Computed values

Calculations on a nanosheet of 2H-MoSSe (P63mc) (number of layers: 3) with r2SCAN+D3(BJ) yield a mean nearest-neighbour distance of 2.446 Å, a thickness d from the bottommost to the topmost atom of 15.92 Å and a mean interlayer d-spacing of 6.354 Å.

With hybrid DFT (HSE06), we obtain for a neutral phosphorus-on-cobalt antisite defect in monoclinic CoRuP2 (P21/m) (32-atom cell, chemical potentials of the pure elements) (remark: doubtful: it includes the strain energy of another functional's geometry) an energy of formation of 2.57 eV.

With DFT (r2SCAN), we obtain for a neutral Ir-on-Al antisite in Ir3InAl2 (P4/mmm) (24-atom cell) a mean radial displacement of the defect's first coordination shell (positive outward) of 0.040 Å and a maximum displacement of a host atom from its unrelaxed position of 0.060 Å.

Calculations on indium-site cadmium (next to 2 P and 2 Sb) in monoclinic In2Ga3P2Sb3 (Cm) (on 1 of 6 sublattice sites) with r2SCAN+D3(BJ) (remark: doubtful: it includes the strain energy of another functional's geometry) yield a substitution energy E_sub of 0.42 eV.

Calculations on Ru5Co2 (R-3m) with PET-OMat-S (machine-learned potential) yield a modulus of rigidity (Hill average) of 137.3 GPa, a VRH Young's modulus of 348.1 GPa, an elastic tensor component C11 of 484.2 GPa, an elastic tensor component C12 of 166.3 GPa, an elastic tensor component C13 of 117.4 GPa and an elastic tensor component C33 of 479.6 GPa.

With optPBE-vdW, we obtain for germanium-site silicon in Cu2Sb-type MnAlGe (on 1 of 8 sublattice sites) (remark: doubtful: it includes the strain energy of another functional's geometry) a substitution energy E_sub of -0.24 eV.

Calculations on sulfur-site phosphorus (site 2 of 2) in trigonal Hf2TaS4Se2 (P-3m1) (on 1 of 16 sublattice sites) with PET-OMat-S (machine-learned potential) (remark: doubtful: it includes the strain energy of another functional's geometry) yield a substitution energy E_sub of 2.35 eV.

With SevenNet-l3i5 (machine-learned potential), we obtain for Rh2ZnIn2 (P4/mbm) a frequency of the lowest Γ-point optical mode (negative values denote imaginary frequencies) of 51.71 cm⁻¹.

Calculations on the (100) surface of Bi2Se3 (P21/m) (21.7 Å film) with optB86b-vdW yield an IP of 5.75 eV.

With MS-B86bl, we obtain for a neutral hafnium-site vacancy (site 1 of 2) in trigonal Hf2TaNb3N6 (P3m1) (48-atom host supercell) a near-Fermi-level density of states (DOS, window half-width ≈ 0.4 eV) of 0.273 states/eV per atom.

With EV93, we obtain for orthorhombic BaTeI (Immm) a direction-averaged hole mass mh (harmonic mean) of 1.506 mₑ.

With DFT (r2SCAN), we obtain for orthorhombic WMoSiGe3 (Amm2) a reflectivity R(λ = 589 nm) of 56.06 %, a refractive index at 589 nm of 6.217, an extinction coefficient κ (λ = 589 nm) of 2.125, a refractive index at 193 nm of 2.836 and an extinction coefficient κ (λ = 193 nm) of 3.784.

With N12, we obtain for a neutral titanium-site vacancy (8-fold site) in orthorhombic Ti3Mo2Si3 (Amm2) (32-atom cell, chemical potentials of the pure elements) (remark: doubtful: it includes the strain energy of another functional's geometry) an energy of formation of 3.15 eV.

With DFT (PBEsol), we obtain for neutral hydrogen at an interstitial site in orthorhombic Ta3MoSi2 (Fmm2) (36-atom host supercell) a near-Fermi-level density of states (DOS, window half-width ≈ 0.4 eV) of 0.666 states/eV per atom.

With MVS, we obtain for tetragonal WRu2Si(110) (P4/mmm) (6.0 Å thick) a near-Fermi-level density of states (DOS, window half-width ≈ 0.2 eV) of 0.692 states/eV per atom.

Calculations on rhombohedral MgLa2CoO6 (R-3) with PBEsol+DMFT yield a maximum PM-phase persistent d-shell moment of 0.987 Bohr magnetons and a largest instantaneous d-electron local moment of 1.532 Bohr magnetons.